Calculated properties

Crystal  Space group  Functional  Photon energy hν at the 1 per micron onset of direct absorption [eV]  Calculated onset energy in excess of the band gap Eg [eV]  Photon energy hν at the 10 per micron onset of direct absorption [eV]  Linear absorption coefficient (direct transitions, 589 nm) [per μm]  Theoretical maximum power conversion efficiency of a 0.5 μm thick solar cell from direct absorption [%]
GaNbO6Sr2  #87  r2SCAN shifted to the HSE06 gap  5.10  0.14  5.52  0.00  0.0
CoGa3Na3O8  #166  r2SCAN+U shifted to the HSE06 gap  3.35  0.40  3.57  0.00  2.1
BaHfN2  #122  r2SCAN shifted to the HSE06 gap  3.25  0.14  3.51  0.00  2.4
LiMoO2  #166  r2SCAN+U shifted to the HSE06 gap  2.99  0.16  3.33  0.00  4.3
O3PdSe  #62  r2SCAN shifted to the HSE06 gap  3.29  0.46  3.49  0.00  2.1
CaF5In  #15  r2SCAN shifted to the HSE06 gap  7.73  0.36  8.32  0.00  0.0
Be2F7Li2Rb  #14  r2SCAN shifted to the HSE06 gap  10.01  0.31  10.62  0.00  0.0
BrI3Pb2  #186  r2SCAN+rVV10 shifted to the HSE06 gap  3.23  0.27  3.80  0.00  3.1
As4BaBi6O20  #2  r2SCAN shifted to the HSE06 gap  4.79  0.10  4.99  0.00  0.0
O7Ta2Zn2  #12  r2SCAN shifted to the HSE06 gap  5.48  0.34  5.63  0.00  0.0
Br8Mn3Tl2  #12  r2SCAN+U+rVV10 shifted to the HSE06 gap  4.49  0.19  4.75  0.00  0.0
C4H14N2O7S2Zn  P-1  r2SCAN+rVV10 shifted to the HSE06 gap  6.30  0.04  6.43  0.00  0.0
α-quartz-type FeO4P  #152  r2SCAN+U shifted to the HSE06 gap  4.25  0.05  4.47  0.00  0.0
KBa2AcF8  I-4m2  r2SCAN shifted to the HSE06 gap  8.89  0.16  9.53  0.00  0.0
C11H12O5  #9  r2SCAN+rVV10 shifted to the HSE06 gap  4.91  0.08  4.92  0.00  0.0
C12H8CoN4  #15  r2SCAN+rVV10 shifted to the HSE06 gap  3.74  0.05  4.00  0.00  0.4